DFT results

compound & space group & system & method & remark & result \\
\hline
outward migration of hydrogen at Mo(100) & - & 1.3 × 10¹⁴ H atoms/cm², migration from the most favorable site 2.15–4.3 Å deep to the most favorable one no deeper than 2.15 Å & rev-vdW-DF2 & this method missed its lab check & overall ΔE‡ (no ZPE correction) 0.38 eV; zero-point energy correction to the barrier -0.04 eV; prefactor of the rate constant at 300 °C 1.1e+13 s⁻¹ \\
4H-SiC & P63mc & Mg on Si's site next to Sc on Si's site, 4H polytype, charge -1, spin 1, on the hexagonal site of Si and the quasi-cubic site of Si, about C1 symmetry, nucleus: Mg with 4 C at 2.06 to 2.14 Å, part of the defect, 2.09 Å from the atom with the most spin & DFT-HSE06 & the ground state is unsure; the isotropic part lacks core polarization & ²⁵Mg principal hyperfine coupling constant of smallest magnitude 2.54 MHz; magnesium-25 hyperfine interaction along the principal axis of second-strongest coupling 6.26 MHz; largest-magnitude ²⁵Mg A-tensor eigenvalue 8.42 MHz \\
amorphous ternary oxide containing indium and zinc in a mole ratio of 1 to 1 & - & O atom (neighbours In at 2.05 Å (which has 4 O), In at 2.06 Å (5 O), In at 2.15 Å (6 O); 3.3 Å from the defect) at an O vacancy (charge +2; the missing O was bonded to 4 In; nearest metals In at 2.3 Å, In at 2.5 Å, In at 2.7 Å, In at 2.8 Å and Zn at 3.1 Å) & HSE06 ΔSCF on r2SCAN geometries & not checked against measurements; a learned potential made the glass; includes a lasting rearrangement of the glass; without the cell's charged background, about 0.2 eV higher per unit of positive charge & XPS chemical shift ΔEb of the O 1s level relative to its mean in the defect-free film 0.32 eV \\
amorphous Ta2O5 network & - & reaction Ta-O + HBr → Ta-Br + H-O of one molecule with one Ta-O bond, single typical site: bond length 1.9 Å, Ta under attack with 6 O neighbors, departing O with 3 Ta neighbors and angles to the bond of 125° and 140° & rev-vdW-DF2 on r2SCAN+rVV10 geometries & the same calculation in r2SCAN+rVV10 missed its lab check on reaction energies; a learned potential made the glass; other bonds change too; the search is unsure in glasses with a metal; the molecule splits at another bond first; the attacked bond doesn't fully break & ΔrE relative to the infinitely separated molecule and glass, negative if exoergic 2.12 eV \\
reaction IrCp(CO)2* → Ir(cyclo[CCHCHCHCH])(CO)2* + H* on Ir(111) precovered with 1.9 (Cp) per nm² & - & supercell area of 1.61 nm² & harmonic transition-state theory on RPBE//rev-vdW-DF2 & the layer has a lower arrangement that the search missed; may be too fast, as any rise to the separated fragments isn't counted & decadic logarithm of the reactive sticking coefficient at 300 °C in the absence of blocking by the layer -8.1 \\
SrF2 (bulk) & Fm-3m & etch reaction SrF2(s) + 2 NH3(g) → Sr(NH2)2(g) + 2 HF(g) & r2SCAN+rVV10 & - & ΔE_overall per atom removed 8.02 eV \\
the reaction Ti(CH3)Cl3* → Ti(CH3)Cl2* + Cl* on Al-terminated γ-TiAl(110) precovered with 19.0 Ti per nm² & - & 1.37 nm² cell & rev-vdW-DF2 & the surface itself rearranges; the layer rearranges into a lower form than its reference & stretched Ti-Cl bond length in the TS geometry (bond breaking) 3.85 Å; imaginary frequency of the transition state (magnitude, rigid slab) 33 cm-1; ZPE difference between transition state and initial state 0.00 eV \\
ordered Hf0.5Zr0.5O2 & Pc, monoclinic & pair made of silicon substituting for hafnium and silicon substituting for hafnium, polar orthorhombic phase, Hf and Zr in alternate (001) planes, charge -1, spin 1/2, about C1 symmetry, nucleus: Hf with 7 O at 2.10 to 2.24 Å, 3.68 Å from the atom with the most spin & r2SCAN on HSE06 geometries & hardly checked against measurements for such a metal; this charge is never the stable one; the isotropic part lacks core polarization & ¹⁷⁷Hf isotropic hyperfine parameter a_iso 12.2 MHz; dipolar ¹⁷⁷Hf hyperfine coupling constant T (A∥ = a_iso + 2T) -0.33 MHz \\
Hf0.5Zr0.5O2 in the monoclinic P21/c phase, Al substituting on 3.12% of cation sites and H on 1.56% of anion sites & - & σ = 0, single SQS configuration, Zr16Hf15AlO63H & DFT (LDA) & not checked against measurements & mean electronic dielectric constant 5.10 \\
amorphous In-Ga-Zn oxide (In:Ga:Zn = 3:2:1) & - & O atom (neighbours Ga at 1.86 Å (which has 4 O), Ga at 1.98 Å (5 O), In at 2.18 Å (6 O), In at 2.26 Å (5 O); 3.97 Å from the defect) at an O vacancy (charge 0; the missing O was bonded to 2 In and 1 Ga; nearest metals In at 1.7 Å, In at 1.9 Å, Ga at 2.6 Å, Ga at 3.1 Å and Ga at 3.4 Å) & HSE06 ΔSCF on r2SCAN geometries & not checked against measurements; a learned potential made the glass & XPS chemical shift ΔEb of the O 1s level relative to its mean in the defect-free film 0.06 eV \\
pristine rutile GeO2(110) & - & etch step *OH + *OH → *O + H2O(g) (H2O forming from OH and a neighbouring OH; once the site has reacted with 2 HF), cell area 1.07 nm² & r2SCAN+rVV10 & not checked against measurements; a better way to the gas may need less; sensitive to the slab's thickness; the initial surface may have a lower form & overall activation barrier including desorption (largest uphill energy difference from any state to a later one) 3.45 eV \\
amorphous ternary oxide containing indium and gallium in a mole ratio of 1 to 1 & - & Ga atom (bonded to 5 O at 1.84 to 2.02 Å), quenched structure 5, no defects & LAK on r2SCAN geometries & such values missed their lab check; a learned potential made the glass; the sign means little, as η is near 1 & gallium-71 quadrupolar coupling C_Q -8.9 MHz \\